Crystal	Space group	System	Functional	Remark	Result
tetragonal (P42/nmc) Hf0.5Zr0.5O2 with Mg on 3.12% of the cation sites, compensating vacancies on 1.56% of the O sites and uncompensated vacancies on 1.56% of the O sites	-	stress-free, one quasi-random Zr16Hf15MgO62 cell	LDA	the same calculation in r2SCAN+rVV10 missed its lab check	ΔE vs. Pca2_1 20.3 meV per formula unit
reaction Pt(CH3)(Cp)* → Pt(CH3)* + (Cp)* on Pt(111)	-	-	harmonic transition-state theory on rev-vdW-DF2	this method missed its lab check on barriers; an adsorbate's ring lies on the surface, and has nearly left its metal; the saddle has no imaginary mode on a rigid slab	base-10 logarithm of the forward reaction rate constant in s⁻¹ at 200 °C 9.3; base-10 logarithm of the forward reaction rate constant in s⁻¹ at 300 °C 10.1; base-10 logarithm of the forward reaction rate constant in s⁻¹ at 400 °C 10.6
Lu-doped antipolar orthorhombic Pbca HfO2 with 6.25% Lu on the cation sites and 1.56% charge-compensating O vacancies on the O sites	-	coherent with the (001) plane of the polar phase at -2% biaxial strain, in its own most stable orientation, one SQS supercell (Hf30Lu2O63)	HSE06 on r2SCAN+rVV10 geometries	not checked against measurements	energy of the highest filled state with respect to the polar Pca2_1 film's, with the anions as the alignment reference -0.16 eV; anion-aligned conduction band edge, with the polar Pca21 film's conduction band edge as zero -0.01 eV
β-SiC	-	substitutional platinum impurity at the silicon site, 3C polytype, charge -1, spin 3/2, about Td symmetry, nucleus: C with 4 Si at 1.89 Å, 5.66 Å from the atom with the most spin, mean of 12 alike	PBEsol on HSE06 geometries	-	isotropic ¹³C hyperfine coupling constant 1.44 MHz; anisotropic ¹³C HFC A_aniso (A∥ = A_iso + 2A_aniso) 0.10 MHz; integrated spin magnetization in the atom's Voronoi volume 0.002 electrons
first transition state in the aqueous oxidation of the Si-H bond of Si(SiH3)(OH)2-H (a cluster model of silicon) by H2SO5	-	3 further explicit waters, etchant at 1 mol/L, its parts already together, multistep oxidation; at this point: Si-O forms and H transfer	ωB97M-V/SMD//B3LYP-D4	-	bond order (Wiberg) of the Si–H linkage to the departing fragment 0.86; IAO partial charge of the central Si 1.21 e; q_IAO(leaving H) -0.18 e; Wiberg bond index of the forming Si–O bond 0.30
α-cristobalite SiO2(101) with 4.9 Q³ silanols/nm²	-	C atom (in C4H10GaO3; bonded to 2 H, O and C) of the adsorbed product of the step O-GaEt2* + O3 → O-GaEt(OOOEt)* (earlier: GaEt3 binds at O-H and loses Et as C2H6), adsorbed at an areal density of 0.61/nm²	PBEsol ΔSCF on r2SCAN+rVV10 geometries	its lab check passed, but had no case like this; the product may have lower forms	C 1s binding energy (referenced to the vacuum level of the adsorbate-free surface, calibrated to one measured line) 291.32 eV
nickel as an impurity at the Σ = 11 (332) symmetrical tilt boundary about [1-10] in b.c.c. molybdenum	-	areal solute density 1.07 atoms/nm²	PBEsol	the same calculation in r2SCAN missed its lab check	most negative segregation energy among the sites, from the most stable site in bulk Mo (negative = attractive) -1.40 eV
the aqueous cleavage of the Si-N bond of SiF3-N(CH3)2 (a cluster model of SiCN) by H3PO4	-	3 further explicit waters, etchant at 1 mol/L, associative path	PBE0-D3(BJ)/SMD//B3LYP-D4	this method missed its lab check; no saddle was found, so a constrained structure stands in for it	TS4 Gibbs energy ΔG referenced to the separate reactants at 25 °C (Si–N bond rupture) 8.2 kJ mol⁻¹
amorphous In-Ga-Zn oxide (In:Ga:Zn = 4:1:1)	-	In atom (with a share of the trapped electrons; neighbours O at 2.10, 2.13, 2.30 and 2.34 Å; nearest metal In at 3.08 Å; 1.76 Å from the defect) at an O vacancy (charge 0; the missing O was bonded to 4 In; nearest metals In at 1.8 Å, In at 2.0 Å, In at 2.4 Å, In at 2.7 Å and In at 3.6 Å)	r²SCAN	such values missed their lab check, which had only other elements; a learned potential made the glass; it may ionize in a larger cell; the sign means little, as η is near 1	¹¹⁵In NQCC (C_Q) 148 MHz; asymmetry parameter of the nuclear quadrupole interaction 0.91
Ru2Al3	I4/mmm	Co migration by the vacancy mechanism, on Al's site, paired with a vacancy of Al	optB86b-vdW on r2SCAN geometries	not checked against measurements	solute–vacancy binding enthalpy at 0 K (positive when the pair is bound) 0.17 eV
monoclinic (P21/c) ZrO2 with Ga on 6.25% of the cation sites and compensating vacancies on 1.56% of the O sites	-	clamped to the polar phase's (001) plane at -1% biaxial strain, in its own lowest orientation, one quasi-random Zr30Ga2O63 cell	LDA	not checked against measurements	film energy relative to the polar orthorhombic phase (Pca2_1) film -22.0 meV per formula unit
rutile GeO2	-	substitutional tungsten impurity at the germanium site, direction-averaged, q = +2, n_def = 1e20 cm⁻³, carrier-phonon scattering not included	HSE06 (partly with r2SCAN force constants) + T-matrix and Boltzmann transport	the same calculation in r2SCAN missed its lab check on dopants that give free carriers; the defect's scattering is probably a little low	κ_L (300 K, defect IFC perturbation only) 41.5 W/mK
freestanding (100)-oriented tetragonal Hf0.5Zr0.5O2 (P42/nmc) thin film with a thickness of 8 cation layers	-	3 HF adsorbed on each side of the slab per 37 Å² cell, Hf and Zr on alternating planes, indexed to a 3.6 × 3.6 × 5.2 Å bulk cell	r2SCAN on r2SCAN+rVV10 geometries	not checked against measurements	relative energy of the parent bulk polymorph, referenced to bulk monoclinic P21/c 113.7 meV per cation
Th GB diffusion in fcc Ir (along the Σ3(111)[1-10] STGB)	-	-	RPBE	the same calculation in r2SCAN missed its lab check	activation energy for diffusion along [1-10] (including any defect formation energy) 2.57 eV; activation energy for diffusion along [11-2] (including any defect formation energy) 2.57 eV; minimum activation energy over directions, referenced to bulk diffusion -0.29 eV; activation energy of the triple product sδD_gb minus that of bulk diffusion (easiest direction) -0.47 eV
SiOCN (amorphous, 11 at% H, model formula Si40O40N18C10H14)	-	reaction Si-O + CH3OH → Si-OCH3 + H-O of one molecule with one Si-O bond, one typical bond, r = 1.6 Å, θ(Si–O–Si) = 120°, nearest neighbors of attacked Si: 3 O and 1 C, of leaving O: 2 Si	PBE0-D3(BJ) on r2SCAN+rVV10 geometries	the glass is a bond-switching model; the attacked bond doesn't fully break; a higher saddle may lie on the way	calculated transition-state band gap at Γ 6.34 eV
reaction Zr(CH3O)(MeCp)2(CH3)* → Zr(MeCp)2(CH3)* + CH3O* on Al-terminated D023-ZrAl3(110)	-	-	harmonic transition-state theory on optB88-vdW//rev-vdW-DF2	the same calculation in rev-vdW-DF2 missed its lab check on barriers; the barrier may be too low, as DFT didn't follow the whole path	base-10 logarithm of the forward reaction rate constant in s⁻¹ at 200 °C 2.5; base-10 logarithm of the forward reaction rate constant in s⁻¹ at 300 °C 4.3; base-10 logarithm of the forward reaction rate constant in s⁻¹ at 400 °C 5.5; log10 of the reverse reaction rate per site in s⁻¹ at unit coverages and 300 °C -0.5; log10 of the reaction probability per incident gas molecule at 300 °C -3.5